Computed values

According to r2SCAN+rVV10, a-Ge–Si–Se (48 at.% Ge, 12 at.% Si and 40 at.% Se) (remark: a learned potential made the glass; this method failed its lab check; its conductivities tend to be low) has a 100 K thermal conductivity by the Allen-Feldman (AF) method of 0.206 W/mK, a 150 K thermal conductivity by the Allen-Feldman (AF) method of 0.224 W/mK, a 200 K thermal conductivity by the Allen-Feldman (AF) method of 0.232 W/mK, a 250 K thermal conductivity by the Allen-Feldman (AF) method of 0.236 W/mK, a 400 K thermal conductivity by the Allen-Feldman (AF) method of 0.241 W/mK and a 500 K thermal conductivity by the Allen-Feldman (AF) method of 0.242 W/mK.
At the r2SCAN+rVV10 level, amorphous Al55Hf45 oxynitride with 46% N (remark: a learned potential made the glass; this method failed its lab check; its conductivities tend to be low) shows a 100 K thermal conductivity by the Allen-Feldman (AF) method of 0.348 W/mK, a 150 K thermal conductivity by the Allen-Feldman (AF) method of 0.516 W/mK, a 200 K thermal conductivity by the Allen-Feldman (AF) method of 0.651 W/mK, a 250 K thermal conductivity by the Allen-Feldman (AF) method of 0.755 W/mK, a 400 K thermal conductivity by the Allen-Feldman (AF) method of 0.936 W/mK and a 500 K thermal conductivity by the Allen-Feldman (AF) method of 0.995 W/mK.
At the r2SCAN+rVV10 level, a-Al0.44Y0.23Hf0.19Ti0.14Ox (remark: a learned potential made the glass; this method failed its lab check; its conductivities tend to be low) shows a 100 K thermal conductivity by the Allen-Feldman (AF) method of 0.420 W/mK, a 150 K thermal conductivity by the Allen-Feldman (AF) method of 0.617 W/mK, a 200 K thermal conductivity by the Allen-Feldman (AF) method of 0.768 W/mK, a 250 K thermal conductivity by the Allen-Feldman (AF) method of 0.880 W/mK, a 400 K thermal conductivity by the Allen-Feldman (AF) method of 1.07 W/mK and a 500 K thermal conductivity by the Allen-Feldman (AF) method of 1.13 W/mK.
At the r2SCAN+rVV10 level, a-Hf0.35La0.25Y0.25Ti0.15Ox (remark: a learned potential made the glass; this method failed its lab check; its conductivities tend to be low) shows a 100 K thermal conductivity by the Allen-Feldman (AF) method of 0.421 W/mK, a 150 K thermal conductivity by the Allen-Feldman (AF) method of 0.573 W/mK, a 200 K thermal conductivity by the Allen-Feldman (AF) method of 0.683 W/mK, a 250 K thermal conductivity by the Allen-Feldman (AF) method of 0.760 W/mK, a 400 K thermal conductivity by the Allen-Feldman (AF) method of 0.878 W/mK and a 500 K thermal conductivity by the Allen-Feldman (AF) method of 0.914 W/mK.
According to r2SCAN+rVV10, amorphous zirconium titanium oxide (Ti/(Zr+Ti) = 0.49) (remark: a learned potential made the glass; this method failed its lab check; its conductivities tend to be low) has a 600 K thermal conductivity by the Allen-Feldman (AF) method of 1.31 W/mK.
According to r2SCAN+rVV10, amorphous Ag17Se83 (remark: a learned potential made the glass; this method failed its lab check; its conductivities tend to be low) has a 100 K thermal conductivity by the Allen-Feldman (AF) method of 0.156 W/mK, a 150 K thermal conductivity by the Allen-Feldman (AF) method of 0.164 W/mK, a 200 K thermal conductivity by the Allen-Feldman (AF) method of 0.167 W/mK, a 250 K thermal conductivity by the Allen-Feldman (AF) method of 0.168 W/mK, a 400 K thermal conductivity by the Allen-Feldman (AF) method of 0.170 W/mK and a 500 K thermal conductivity by the Allen-Feldman (AF) method of 0.170 W/mK.
At the r2SCAN+rVV10 level, a-Ge–As–Te–Se (44 at.% Ge, 26 at.% As, 10 at.% Te and 20 at.% Se) (remark: a learned potential made the glass; this method failed its lab check; its conductivities tend to be low) shows a 600 K thermal conductivity by the Allen-Feldman (AF) method of 0.200 W/mK.
At the r2SCAN+rVV10 level, a-B0.342C0.658:H (27 at.% H, ρ = 2.213 g/cm³) (remark: a learned potential made the glass; the glass is under strong stress; this method failed its lab check; its conductivities tend to be low) shows a 100 K thermal conductivity by the Allen-Feldman (AF) method of 0.419 W/mK, a 150 K thermal conductivity by the Allen-Feldman (AF) method of 0.722 W/mK, a 200 K thermal conductivity by the Allen-Feldman (AF) method of 0.997 W/mK, a 250 K thermal conductivity by the Allen-Feldman (AF) method of 1.23 W/mK, a 400 K thermal conductivity by the Allen-Feldman (AF) method of 1.70 W/mK and a 500 K thermal conductivity by the Allen-Feldman (AF) method of 1.88 W/mK.
According to r2SCAN+rVV10, a-Si0.62Ba0.38Ox (remark: a learned potential made the glass; this method failed its lab check; its conductivities tend to be low) has a 100 K thermal conductivity by the Allen-Feldman (AF) method of 0.307 W/mK, a 150 K thermal conductivity by the Allen-Feldman (AF) method of 0.390 W/mK, a 200 K thermal conductivity by the Allen-Feldman (AF) method of 0.447 W/mK, a 250 K thermal conductivity by the Allen-Feldman (AF) method of 0.489 W/mK, a 400 K thermal conductivity by the Allen-Feldman (AF) method of 0.567 W/mK and a 500 K thermal conductivity by the Allen-Feldman (AF) method of 0.595 W/mK.
According to r2SCAN+rVV10, amorphous Ge20Sb15Te37Se28 (remark: a learned potential made the glass; this method failed its lab check; its conductivities tend to be low) has a 100 K thermal conductivity by the Allen-Feldman (AF) method of 0.128 W/mK, a 150 K thermal conductivity by the Allen-Feldman (AF) method of 0.133 W/mK, a 200 K thermal conductivity by the Allen-Feldman (AF) method of 0.135 W/mK, a 250 K thermal conductivity by the Allen-Feldman (AF) method of 0.136 W/mK, a 400 K thermal conductivity by the Allen-Feldman (AF) method of 0.138 W/mK and a 500 K thermal conductivity by the Allen-Feldman (AF) method of 0.138 W/mK.
At the r2SCAN+rVV10 level, a-Si-Al-O-N (cation ratio Si:Al = 78:22, N/(N+O) = 0.64) (remark: a learned potential made the glass; this method failed its lab check; its conductivities tend to be low) shows a 600 K thermal conductivity by the Allen-Feldman (AF) method of 1.59 W/mK.
At the r2SCAN+rVV10 level, a-Ta0.5Ti0.42Nb0.08Ox (remark: a learned potential made the glass; this method failed its lab check; its conductivities tend to be low) shows a 100 K thermal conductivity by the Allen-Feldman (AF) method of 0.393 W/mK, a 150 K thermal conductivity by the Allen-Feldman (AF) method of 0.546 W/mK, a 200 K thermal conductivity by the Allen-Feldman (AF) method of 0.656 W/mK, a 250 K thermal conductivity by the Allen-Feldman (AF) method of 0.736 W/mK, a 400 K thermal conductivity by the Allen-Feldman (AF) method of 0.872 W/mK and a 500 K thermal conductivity by the Allen-Feldman (AF) method of 0.916 W/mK.
At the r2SCAN+rVV10 level, amorphous Ge9As5In5Se81 (remark: a learned potential made the glass; this method failed its lab check; its conductivities tend to be low) shows a 100 K thermal conductivity by the Allen-Feldman (AF) method of 0.125 W/mK, a 150 K thermal conductivity by the Allen-Feldman (AF) method of 0.131 W/mK, a 200 K thermal conductivity by the Allen-Feldman (AF) method of 0.134 W/mK, a 250 K thermal conductivity by the Allen-Feldman (AF) method of 0.135 W/mK, a 400 K thermal conductivity by the Allen-Feldman (AF) method of 0.136 W/mK and a 500 K thermal conductivity by the Allen-Feldman (AF) method of 0.137 W/mK.
At the r2SCAN+rVV10 level, a-Si0.57Mg0.43Ox (remark: a learned potential made the glass; this method failed its lab check; its conductivities tend to be low) shows a 100 K thermal conductivity by the Allen-Feldman (AF) method of 0.496 W/mK, a 150 K thermal conductivity by the Allen-Feldman (AF) method of 0.715 W/mK, a 200 K thermal conductivity by the Allen-Feldman (AF) method of 0.865 W/mK, a 250 K thermal conductivity by the Allen-Feldman (AF) method of 0.969 W/mK, a 400 K thermal conductivity by the Allen-Feldman (AF) method of 1.14 W/mK and a 500 K thermal conductivity by the Allen-Feldman (AF) method of 1.20 W/mK.
According to r2SCAN+rVV10, amorphous zirconium titanium oxide (Ti/(Zr+Ti) = 0.19) (remark: a learned potential made the glass; this method failed its lab check; its conductivities tend to be low) has a 100 K thermal conductivity by the Allen-Feldman (AF) method of 0.497 W/mK, a 150 K thermal conductivity by the Allen-Feldman (AF) method of 0.720 W/mK, a 200 K thermal conductivity by the Allen-Feldman (AF) method of 0.879 W/mK, a 250 K thermal conductivity by the Allen-Feldman (AF) method of 0.991 W/mK, a 400 K thermal conductivity by the Allen-Feldman (AF) method of 1.16 W/mK and a 500 K thermal conductivity by the Allen-Feldman (AF) method of 1.22 W/mK.
At the r2SCAN+rVV10 level, a-In-Ga-O (cation ratio In:Ga = 65:35) (remark: a learned potential made the glass; this method failed its lab check; its conductivities tend to be low) shows a 100 K thermal conductivity by the Allen-Feldman (AF) method of 0.447 W/mK, a 150 K thermal conductivity by the Allen-Feldman (AF) method of 0.584 W/mK, a 200 K thermal conductivity by the Allen-Feldman (AF) method of 0.677 W/mK, a 250 K thermal conductivity by the Allen-Feldman (AF) method of 0.741 W/mK, a 400 K thermal conductivity by the Allen-Feldman (AF) method of 0.839 W/mK and a 500 K thermal conductivity by the Allen-Feldman (AF) method of 0.868 W/mK.